First-principles data

Calculations on gaseous Cu(nacnac)(N2)⁺ (doublet, cation of: (N,N'-dimethyl-2,4-pentanediiminato)(dinitrogen)copper) with ωB97X-D3(BJ) yield a net atomic charge of copper in the Hirshfeld scheme of 0.42 e, a Hirshfeld charge on the N,N'-dimethyl-2,4-pentanediiminato ligand of 0.50 e, a Hirshfeld group charge of the N≡N ligand of 0.08 e, a Hirshfeld spin density on Cu of 0.03, a Hirshfeld spin population on the N,N'-dimethyl-2,4-pentanediiminato ligand of 0.96 and a Hirshfeld spin population on the dinitrogen ligand of 0.00.